Calculated properties

Task: estimate the DFT-r2SCAN result for CoCuS₂ (R3̄m).
Answer: electron DOS mass m_de 1.8 m0, electron effective density of states (Nc) at room temperature 5.8e+19 per cm³, energy separation between the two lowest conduction bands 1.54 eV, hole effective mass 1.1 m0, density of states effective mass of holes 3.0 m0 and N_v at room temperature 1.3e+20 per cm³

Task: estimate the DFT-r2SCAN result for Sn₃Zn₂Ba₃ (Cmcm).
Answer: PDOS(E_F) of barium 5d orbitals per eV per atom of Ba 0.80, PDOS(E_F) of zinc 3d orbitals per eV per atom of Zn 0.006, PDOS(E_F) of tin 5s orbitals per eV per atom of Sn 0.017 and PDOS(E_F) of tin 5p orbitals per eV per atom of Sn 0.30

Q: What does DFT-r2SCAN give for Al₉Mn₂Y (P6/mmm)?
A: The ρλ along the worst axis is 51.4 ×10⁻¹⁶ Ω m² and the spin polarization of the current is -16 %.

Task: estimate the r2SCAN+rVV10 result for Eu₃Si₂As₄ (P2₁/c).
Answer: ⟨V_Bader⟩(Eu) 20.7 Å3, ⟨V_Bader⟩(Si) 15.1 Å3 and ⟨V_Bader⟩(As) 32.2 Å3